Calculated properties

formula; symmetry; measured; method; remark; result
NiFeSiO4; Imma; -; r2SCAN; -; "largest atom-resolved magnetic moment 3.45 Bohr magnetons; magnetization 1.04 T; absolute DOS spin polarization at E_F 100 %; magnetic energy difference ΔE = E_other − E_FM (lowest-energy other order) 5 meV per magnetic atom"
TlU2Se6; Immm; -; r2SCAN; the magnetic order is undecided; "largest atom-resolved magnetic moment 2.02 Bohr magnetons; magnetization 0.00 T; absolute DOS spin polarization at E_F 0.0 %; magnetic energy difference ΔE = E_other − E_FM (lowest-energy other order) 0.0 meV per magnetic atom"
Ba2CrRuO6; P-6m2; -; r2SCAN; -; "largest atom-resolved magnetic moment 2.07 Bohr magnetons; magnetization 0.00 T"
Ba2NiTaO6; R3m; -; r2SCAN; the magnetic order is undecided; "largest atom-resolved magnetic moment 1.63 Bohr magnetons; magnetization 0.08 T; magnetic energy difference ΔE = E_other − E_FM (lowest-energy other order) 0.0 meV per magnetic atom"
ThNi2H4; P6/mmm; -; r2SCAN; the magnetic order is undecided; "largest atom-resolved magnetic moment 0.28 Bohr magnetons; magnetization 0.12 T; absolute DOS spin polarization at E_F 44 %; magnetic energy difference ΔE = E_other − E_FM (lowest-energy other order) 0.0 meV per magnetic atom"
CoCrO(PO4); C2/c; -; r2SCANh; -; "largest atom-resolved magnetic moment 2.63 Bohr magnetons; magnetization 0.00 T; magnetic energy difference ΔE = E_other − E_FM (lowest-energy other order) -21 meV per magnetic atom"
MgMnHF3; Cc; -; r2SCAN+U; -; "largest atom-resolved magnetic moment 3.92 Bohr magnetons; magnetization 0.00 T; magnetic energy difference ΔE = E_other − E_FM (lowest-energy other order) -26.6 meV per magnetic atom"
MgFe2Ge2; I4/mmm; -; r2SCAN; -; "largest atom-resolved magnetic moment 2.44 Bohr magnetons; magnetization 0.68 T; absolute DOS spin polarization at E_F 5 %; magnetic energy difference ΔE = E_other − E_FM (lowest-energy other order) 23.2 meV per magnetic atom"
CuFeF6; R-3; -; r2SCAN+U; -; "largest atom-resolved magnetic moment 4.01 Bohr magnetons; magnetization 0.37 T; magnetic energy difference ΔE = E_other − E_FM (lowest-energy other order) 65.3 meV per magnetic atom"
C15 HfFe2; Fd-3m; saturation moment per atom 0.973 μB (MgCu2 type); PBE; -; "largest atom-resolved magnetic moment 1.90 Bohr magnetons; magnetization 0.87 T; absolute DOS spin polarization at E_F 5 %; magnetic energy difference ΔE = E_other − E_FM (lowest-energy other order) 85 meV per magnetic atom"
TiCoRhSn; F-43m; -; r2SCAN; -; "largest atom-resolved magnetic moment 1.65 Bohr magnetons; magnetization 0.39 T; absolute DOS spin polarization at E_F 100 %; magnetic energy difference ΔE = E_other − E_FM (lowest-energy other order) 25 meV per magnetic atom"
NaMnCrCl6; R3; -; r2SCAN; -; "largest atom-resolved magnetic moment 4.39 Bohr magnetons; magnetization 0.46 T; magnetic energy difference ΔE = E_other − E_FM (lowest-energy other order) 10 meV per magnetic atom"